The (101) surface of orthorhombic RuSb (Pnma, #62) was studied in r2SCAN+rVV10, where its work function equals 4.8 eV. Within r2SCAN, the (010) surface of MoTc2B (Cmcm) is found to have a work function of 5.0 eV. Within r2SCAN, the (11-22) surface of hexagonal Hf5Ge3 (P63/mcm, #193) is found to have a work function of 3.8 eV. Within PBEsol, the (103) surface of DyCu2Ge2 (I4/mmm) is found to have a work function of 4.2 eV. Within r2SCAN, the (10-12) surface of hexagonal InZr4N3 (P63/mmc, #194) is found to have a work function of 3.1 eV. Within r2SCAN, the (116) surface of Mn2Fe3Ge (I41/amd) is found to have a work function of 4.5 eV. The (001) surface of orthorhombic YRu2SiC (Cmcm, #63) was studied in r2SCAN+rVV10, where its work function equals 3.4 eV. The (01-12) surface of L11 PdPt (R-3m, #166) was studied in r2SCAN, where its work function equals 5.5 eV.